compound & symmetry & case & functional & result & measured \\
\hline
VRuAlO5 & P21/c, No. 14 & - & r2SCAN+U & formation energy -2.32 eV per atom & - \\
CrTiGe(101) & Pnma, No. 62 & - & r²SCAN & work function 4.06 eV & - \\
SnAl2Mn & P1, No. 1 & - & r²SCAN & density 4.80 g/cm³; energy above competing phases 49 meV/atom; cohesive energy 3.57 eV/atom; states at Fermi level 0.30 per eV per atom & - \\
CrMn2Pd & P4/mmm & - & r²SCAN & formation energy -0.24 eV per atom & - \\
Ir2SrO5 & P-1, No. 2 & - & r²SCAN & largest atomic moment 0.30 μB; magnetisation 0.00 T & - \\
CsAlPO4F & P3, No. 143 & - & HSEsol & formation energy -2.87 eV per atom & - \\
sodium metaborate (NaBO2) & R-3c, No. 167 & - & r²SCAN & density 2.54 g/cm³; energy above competing phases -27 meV/atom; cohesive energy 5.67 eV/atom & density 2464 kg/m³, or 2.464 g/cm³ (298 K) \\
CuSrLiO2 & C2/c, No. 15 & - & r²SCAN & volume 13.5 Å³ per atom & - \\
ytterbium borate (YbBO3) & R-3c, No. 167 & - & r²SCAN & formation energy -3.12 eV per atom & - \\
CoNaAs & P4/nmm, No. 129 & - & r²SCAN & volume 17.4 Å³ per atom & - \\
ordered Ba1.5Sr0.5CuSe2 & P-1, No. 2 & - & r²SCAN & density 5.13 g/cm³; energy above competing phases 55 meV/atom; cohesive energy 4.43 eV/atom; states at Fermi level 0.06 per eV per atom & - \\
MoMn2MgO6 & Ibca, No. 73 & - & r2SCAN+U & magnetic moment 1.00 μB per atom & - \\
wolframite-type scandium tantalate & - & - & HSE06 & calculated band gap 5.83 eV & - \\
Pt4CrV & Pmmn, No. 59 & - & PBEsol & formation energy -0.41 eV per atom & - \\
Ni4CoGeTe2 & R3m, No. 160 & - & r²SCAN & shear modulus 35 GPa; Young's modulus 93 GPa & - \\
silver hexachlororhenate (Ag2ReCl6) & P-31m, No. 162 & start: r²SCAN & G0W0 from r2SCAN & band gap by G0W0 from r2SCAN 2.48 eV; least direct gap within one spin by G0W0 from r2SCAN 2.65 eV; splitting of the conduction edge between the spins by G0W0 from r2SCAN 0.00 eV; splitting of the valence edge between the spins by G0W0 from r2SCAN 0.00 eV & - \\
dimolybdenum nitride (Mo2N) & P63/mmc, No. 194 & - & r²SCAN & density 9.48 g/cm³; cohesive energy 5.69 eV/atom; states at Fermi level 0.804 per eV per atom & Mo2N (cubic, Fm-3m): density 9.46 g/cm³ (298 K) \\
CsNaLiYBi2 & Pmmn & - & r²SCAN & formation energy -0.74 eV per atom & - \\
FeMoCa & Cmcm, No. 63 & - & r²SCAN & formation energy 0.15 eV per atom & - \\
Mg3Fe2PdO10B2 & Pbam, No. 55 & - & r2SCAN+U & volume 9.8 Å³ per atom & - \\
MnCaBa2Se4 & P2/m, No. 10 & - & r²SCAN & largest atomic moment 4.60 μB; magnetisation 0.00 T; lead of parallel spins over the best other order -1 meV per magnetic atom & - \\
Ir2SnO7 & P21/c, No. 14 & - & r2SCAN+rVV10 & volume 11.0 Å³ per atom & - \\
RhScB & P-62m, No. 189 & - & r²SCAN & shear modulus 108 GPa; Young's modulus 271 GPa & - \\
InGe2As(001) & I-42d, No. 122 & - & r²SCAN & surface energy 0.61 J/m² & - \\
stannite copper cadmium tin sulfide & I-42m, No. 121 & - & r2SCANh & calculated least direct gap 0.98 eV; density 4.77 g/cm³; energy above competing phases -13 meV/atom & band gap 1.4 eV (tetragonal), density 4.77 g/cm³ (tetragonal, X-ray density) \\
Cu5Ag4O10 & C2/m, No. 12 & - & r2SCAN+DMFT at 600 K & magnetic ions' share of the states at the poorer edge of the gap by DMFT, taken as 0 if there is no gap or a wide band sets it 0.00 % & - \\
PtZnS2 & P42/mmc, No. 131 & - & r2SCAN+rVV10 & volume 19.0 Å³ per atom & - \\
TiCrF8 & Cmm2, No. 35 & - & r2SCAN+U+rVV10 & density 3.55 g/cm³; energy above competing phases 18 meV/atom & - \\
Ga3Co2 & P4/mmm, No. 123 & - & r²SCAN & shear modulus 66 GPa; Young's modulus 168 GPa & - \\
Co2RhSb3 & Immm & - & r2SCAN+rVV10 & magnetic moment 0.00 μB per atom & - \\
rocksalt scandium nitride & - & - & AFQMC on cohesion (against r2SCAN) & correction by AFQMC to the cohesive energy -0.18 eV per atom & - \\
Ni3Fe3P2 & C2, No. 5 & - & r²SCAN & density 7.57 g/cm³; energy above competing phases 4 meV/atom; cohesive energy 4.71 eV/atom; states at Fermi level 0.44 per eV per atom & - \\